the gas-phase reaction Ag(nacnac) → Ag + nacnac (nacnac: N,N'-dimethyl-2,4-pentanediiminato) was studied in a collision-limit estimate on PBE0-D3(BJ) (remark: not checked against measurements), where its log₁₀ of the upper-bound high-pressure-limit rate coefficient in s⁻¹ at 200 °C equals -4.2, its log₁₀ of the upper-bound high-pressure-limit rate coefficient in s⁻¹ at 300 °C equals -0.4 and its log₁₀ of the upper-bound high-pressure-limit rate coefficient in s⁻¹ at 400 °C equals 2.3.